Sc₂GaN₃ (scandium gallium nitride) in P-3m1, (10-10) face, 10.8 Å thick layer by PBEsol => calculated E_gap 1.1 eV
D022 vanadium trialuminide, (100) face, 5.7 Å thick layer by PBEsol => calculated E_gap 0.0 eV
W₃S₄Se₂ in Cm, 2D form, 2-layer slab by r2SCAN+D3(BJ) => calculated E_gap 1.3 eV
HfMoC (hafnium molybdenum carbide) in P3m1, (11-20) face, 7.8 Å thick layer by PBEsol => calculated E_gap 0.0 eV